Simulation summary

triclinic Sb2SeTe2 (P-1); rev-vdW-DF2; cell parameter a: 4.230 Å; cell parameter along the b axis: 7.323 Å; cell length c: 10.28 Å
CuHg2AlTe3Se (Pc); PET-OMat-S (machine-learned potential); formation energy: -0.3 eV per atom
2H-tungsten ditelluride (P63/mmc); r2SCAN+rVV10; volume: 26 Å³ per atom
hexagonal Ni3La2Ge (P-6m2); PET-OMat-S (machine-learned potential); VRH shear modulus G: 28.31 GPa; Hill Young's modulus EH: 76.70 GPa; elastic constant C11: 137.9 GPa; elastic constant C12: 89.31 GPa; elastic constant C13: 56.72 GPa; elastic constant C33: 120.0 GPa
rhombohedral InCdSbS(11-20) surface (R3m), 4.4 Å film; r2SCAN; ionisation energy: 5.6 eV
monoclinic W3SiGe5 (C2); PET-OMAD-S (machine-learned potential); aggregate shear-wave velocity VS: 3.091 km/s; Debye temperature (elastic): 417.9 K
HgSe (C2); rev-vdW-DF2 (remark: doubtful); cell parameter a: 7.479 Å; cell parameter along the b axis: 4.318 Å; mean NN distance: 2.572 Å; average distance from Hg to its 2 nearest neighbors: 2.573 Å
rhombohedral PbNiF6 (R-3); HISS; calculated widest gap in the density of states around EF: 4.669 eV; calculated energy gap between occupied and unoccupied states: 4.669 eV; largest local magnetic moment (spin contribution): 1.822 μB
Rh2AgZn3 (Cmmm), (010) surface, 12.7 Å film; r2SCAN; mean density of states in a window of roughly ±0.2 eV centred on EF: 0.302 states/eV per atom
triclinic Ga4Al2AsP5 (P1); PET-MAD-S 1.6+D3(BJ) (machine-learned potential); bulk modulus K: 80 GPa
HgZnS2 (Pmn21), (100) surface, 9.8 Å film; HSE06; calculated band gap: 2.2 eV
triclinic Cu2C3S3 (P-1), Be substitutional on S (Be_S) (site 1 of 3), 1 in 12; PBEsol; substitution energy E_sub: 1.9 eV
monoclinic AgCuPd6Fe2 (Cm); PET-OMat-S (machine-learned potential); Debye temperature (elastic): 266.2 K
orthorhombic Cu3Ba2O5 (Cmmm); r2SCAN-L (remark: doubtful: it includes the strain energy of another functional's geometry); formation energy: -1.6 eV per atom
Sc4Al2As5Se (P1); AM05; mean density of states in a window of roughly ±0.4 eV centred on EF: 0.343 states/eV per atom
tetragonal ordered InP0.8As0.2(100) surface (I-4), 18.7 Å film; AM05; ionisation energy: 4.3 eV
Tl2CuNiF6 (P4/mmm); vdW-DF2 (remark: not the ground state; doubtful); mean density of states in a window of roughly ±0.4 eV centred on EF: 0.186 states/eV per atom; spin polarisation in the vicinity of the Fermi level: 52.59 %; largest local magnetic moment (spin contribution): 1.647 μB
tetragonal NiMo2(101) surface (I4/mcm), 9.2 Å film; EAM (force field); E_surf: 2.2 J/m2
monoclinic PtNaCsAs2 (C2/c), neutral Cs monovacancy (V_Cs), 30-atom cell; r2SCAN; calculated widest gap in the density of states around EF: 1.082 eV; calculated energy gap between occupied and unoccupied states: 0.000 eV
hexagonal Al2Pt3(0001) surface (P63/mmc), 6.5 Å film; SOGGA (remark: doubtful); mean density of states in a window of roughly ±0.2 eV centred on EF: 0.368 states/eV per atom
monoclinic ordered Hf0.5Ti0.5S2(100) surface (P21), 17.4 Å film; LDA; EA: 5.8 eV
TaNbO5 (C2), neutral Ta-on-Nb antisite, 28-atom cell, from the pure elements; MACE-MPA-0 (machine-learned potential); defect formation energy: -1.1 eV
V3W (Fm-3m), neutral V-on-W antisite, 32-atom cell; r2SCAN; mean outward displacement of first-shell atoms from the defect site: -0.022 Å; maximum host-atom displacement: 0.036 Å
rhombohedral Zn7Ti5Sc (R3m); MACE-MPA-0 (machine-learned potential); bulk modulus K: 91 GPa